1. HCO on the Ru(0001) surface at a hexafluoroacetylacetonate precoverage of 1.3 nm⁻², 1.59 nm² cell, hfac: hexafluoroacetylacetonate: rev-vdW-DF2 minimum bond length from adsorbed-species carbon to surface ruthenium 1.99 angstrom, minimum bond length from adsorbed-species oxygen to surface ruthenium 2.13 angstrom, C-H bond length of the adsorbed species 1.11 angstrom, C-O bond length of the adsorbed species 1.27 angstrom
2. CF2 adsorbed on bare RuO2(110), coverage 0.85 per nm², intact: rev-vdW-DF2 min. d(C–Ru), adsorbate C to surface Ru 2.17 angstrom